DFT results

HSE06 run on O vacancy with added H and F near the interface of amorphous HfO2 on amorphous SiO2, 0.3 Å into the amorphous HfO2 from interface 1 (remark: one site in one model) finished: spin-only total magnetic moment of the supercell, charge state +1 = 1 Bohr magnetons, maximum Hirshfeld spin moment on a single atom (Hf), charge state +1 = 0.29 Bohr magnetons
HSE06 run on C dangling bond (backed by three Si, a C adatom over a second-layer C) with added SH near the interface of SiO2 on the polar faces of 4H-SiC, 0.4 Å into the amorphous SiO2 from interface 1, the Si face, (0001), of 4H-SiC against SiO2 (remark: one site in one model; the passivant also bonds to other atoms; the defect moves or rebonds away from this site) finished: spin-only total magnetic moment of the supercell, charge state +1 = 1 Bohr magnetons, maximum Hirshfeld spin moment on a single atom (C), charge state +1 = 0.63 Bohr magnetons
HSE06 run on O vacancy with 2 N in place of 2 O beside it near the interface of Al2O3 on cation-terminated In0.5Ga0.5As(001), 0.1 Å into the In0.5Ga0.5As from interface 1, the upper cation-terminated (001) face of In0.5Ga0.5As against Al2O3 (remark: one site in one model) finished: spin-only total magnetic moment of the supercell, charge state 0 = 0.00 Bohr magnetons